DFT results

| Formula | Symmetry | System | Method | Result |
|---|---|---|---|---|
| LuRu | #221 | constrained to the ScRu lattice | LDA | electronic density of states near the Fermi level (within about 0.2 eV) 0.816 states/eV per atom; ⟨vF⟩ 5.824 10⁵ m/s |
| Nb3Al2Mo4 | P-3m1 | -4.5% uniaxial strain along [1-100] | WC | electronic density of states near the Fermi level (within about 0.2 eV) 0.637 states/eV per atom |